Computed values

Formula & Space group & Method & Bulk elastic modulus [GPa] \\
\hline
Al4NP2As & Pmm2, no. 25 & PET-MAD-S 1.6 (machine-learned potential) & 95 \\